crystal, symmetry, case, theory, Ga–neighbour distance averaged over the 4 closest atoms [Å]
AgCuGa₂Se₂Te₂, C2, -, HSE06, 2.537
InGaBiAs, Pmm2, 3 + 3 superlattice, r2SCAN, 2.637